Crystal  Symmetry  Method  Remark  Energy relative to the composition-weighted average of Cd2ZnS2Te and Cd2ZnSe2Te in their P3m1 forms [meV/atom]
Cd4 S3 Se1 Te2 Zn2  No. 8  r²SCAN  doubtful: it includes the strain energy of another functional's geometry  9.067
Cd4Zn2Se3STe2  Cm  HSE  doubtful: it includes the strain energy of another functional's geometry  8.084